Calculated properties

Calculations on monoclinic K2ZrClI3Br2 [Cm, no. 8] with PBEsol (remark: doubtful) yield a direction-averaged hole mass m_h (harmonic mean) of 1.113 mₑ.

With LDA, we obtain for hexagonal RbBrCl2 [P63/mmc, no. 194] a direction-averaged hole mass m_h (harmonic mean) of 1.910 mₑ, a C11 of 14.56 GPa, a C12 of 11.40 GPa, a C13 of 11.38 GPa and a C33 of 19.35 GPa.

Calculations on orthorhombic Be2SeS [Cmmm, no. 65] with TM yield a direction-averaged hole mass m_h (harmonic mean) of 0.618 mₑ and a ΔE_mix vs. P42/mnm BeS and P42/mnm BeSe of 6.891 meV/atom.

With v2-sregTM, we obtain for trigonal In4Ga2P5As [P3m1, no. 156] a direction-averaged hole mass m_h (harmonic mean) of 0.186 mₑ.

Calculations on rhombohedral Cs4BeSb2 [R-3m, no. 166] with PBEsol yield a direction-averaged hole mass m_h (harmonic mean) of 1.147 mₑ, a Hill-averaged shear modulus G_H of 4.89 GPa, an aggregate Young's modulus Y (VRH) of 12.89 GPa, a C11 of 19.11 GPa and a C12 of 9.10 GPa.

With PBEsol, we obtain for orthorhombic Ca4NAsTe [Cmcm, no. 63] a direction-averaged hole mass m_h (harmonic mean) of 0.273 mₑ, a Hill-averaged shear modulus G_H of 35.80 GPa, an aggregate Young's modulus Y (VRH) of 88.02 GPa, a Poisson's ratio (Hill) of 0.229 and a longitudinal sound velocity v_l (polycrystalline) of 5.225 km/s.

With r2SCAN, we obtain for monoclinic CaMgIn4O8 [Pm, no. 6] (remark: doubtful: two programs disagree under PBEsol) a direction-averaged hole mass m_h (harmonic mean) of 2.507 mₑ.

With optB88-vdW, we obtain for orthorhombic YAgTeSe [Cmm2, no. 35] a direction-averaged hole mass m_h (harmonic mean) of 0.471 mₑ and a ΔE_mix vs. P-421m YAgSe2 and P-421m YAgTe2 of 8.755 meV/atom.